Formula; System; Functional; Remark; Result
monoclinic HfO₂(010) sandwiched between TiN(001) electrodes; "Ti atom (bonded to 5 N at 2.05 to 2.13 Å and 1 O at 2.12 Å; bonded to the added O; 2.2 Å into the electrode from the electrode's outer plane) at O on N's site (in the electrode's outer plane) in a stack"; LAK ΔSCF on r2SCAN geometries; "atoms' shifts narrowly missed their lab check; one small model of the interface; the stack has a lower, rebuilt form"; core-level Ti 2p binding-energy shift (relative to the same atom without the defect) 0.09 eV
anatase TiO₂; V_Ti, charge -4, atom: Ti with 6 O at 1.80 to 2.17 Å, 2.9 Å from the defect; r2SCAN ΔSCF; such values missed their lab check, which had only other elements; "core-level Ti 2p binding-energy shift (relative to the perfect crystal) -0.77 eV; initial-state part of the Ti 2p shift (relative to the perfect crystal) -0.90 eV; final-state (screening) part of the Ti 2p shift (relative to the perfect crystal) 0.13 eV"